GaAlIn8As10 in Pm, No. 6
functional: PBEsol+D3(BJ)
calculated band gap E_g: 0.00 eV

(11-20)-oriented AlBP2 surface in P3m1, No. 156, film thickness 7.0 Å
functional: PET-OMAD-S (machine-learned potential)
surface energy γ: 0.80 J m-2

MoZr2HfB8 in Pmmm, No. 47, neutral Mo_Zr (site 1 of 2), 24 atoms per supercell
functional: PBEsol
DOS near E_F (about ±0.4 eV): 0.322 states/eV per atom

GaAlInSc2N5 in Imm2, No. 44
functional: SevenNet-0 (machine-learned potential)
volume per atom: 10.9 A^3/atom

GeSiO4 in P21/c, (001) surface, 4.7 Å film
functional: PBE+D3(BJ)
CBM depth below vacuum: 3.67 eV

RuCoZnGe in F-43m, (110) surface, 8.2 Å film
functional: PBE
calculated band gap E_g: 0.00 eV

(0001)-oriented hexagonal germanium oxide surface, film thickness 11.4 Å
functional: PBE
CBM depth below vacuum: 4.74 eV

BaH2GeO4 in I-42d, No. 122
functional: PBEsol
remark: doubtful
direction-averaged hole mass m_h (harmonic mean): 4.130 m0

AlBN2 in P3m1, No. 156
functional: PBE0@PBE
calculated minimum direct band gap: 6.813 eV

fluorite-type strontium chloride
functional: r2SCAN+rVV10+SOC
E_f: -2.93 eV/atom
experiment: formation enthalpy = -829.4 kJ/mol

Fe2PtPd in Pmmm, (110) surface, 4.3 Å film
functional: PBEsol
DOS near E_F (about ±0.2 eV): 0.895 states/eV per atom
spin polarization near E_F: -64.61 %
highest spin moment of any atom: 3.007 Bohr magnetons

Sb2Se2S in Pnma, No. 62
functional: MACE-MPA-0+D3(BJ) (machine-learned potential)
bulk modulus K: 26 GPa

NbHf3N4 in C2/m, No. 12
functional: PET-OMAD-S (machine-learned potential)
remark: without LO-TO splitting
highest Γ-point phonon frequency: 569 cm⁻¹

α-CuV2O6 in P-1, (100) surface, 13.3 Å film
functional: LDA
surface energy γ: 0.72 J m-2

NbBiSrBaO6 in I-4, No. 82
functional: HSE06@PBE
calculated band gap E_g: 3.51 eV

Ir2RuWO8 in Cmmm, No. 65, neutral V_Ir, 24 atoms per supercell
functional: PBE
average outward displacement of the defect's nearest neighbors: 0.173 angstrom
largest displacement of a host atom: 0.244 angstrom